Computed values

* CaNi₂O₄ in P2/c, no. 13, for T = 600 K: r²SCAN+U phonon thermal conductivity along the a axis 3.6 W/mK, b-direction phonon thermal conductivity kph 5.2 W/mK, lattice part of the thermal conductivity along c 3.2 W/mK
* LaO(NO₃) in Pcca, no. 54, electrons in the conduction band: r²SCAN+SOC (remark: The electrons are so heavy that they may hop rather than move in bands, which the calculation assumes) S (600 K, doping 1e+18 cm⁻³) -823 uV/K, S (600 K, doping 1e+19 cm⁻³) -624 uV/K, S (600 K, doping 1e+20 cm⁻³) -426 uV/K, S (600 K, doping 1e+21 cm⁻³) -226 uV/K
* Cd₂ZnTe₂Se in Cmc2₁, no. 36, for T = 300 K: r²SCAN+rVV10 phonon thermal conductivity along the a axis 3.3 W/mK, b-direction phonon thermal conductivity kph 3.4 W/mK, lattice part of the thermal conductivity along c 3.7 W/mK
* Sr₃B₂S₆ in C2/c, no. 15, for T = 600 K: r2SCAN meta-GGA intragrain lattice thermal conductivity along a for a grain size of 100 nm 0.90 W/mK, b-axis lattice thermal conductivity of a single 100 nm grain 0.78 W/mK, lattice thermal conductivity along the c axis within a single 100 nm grain 0.74 W/mK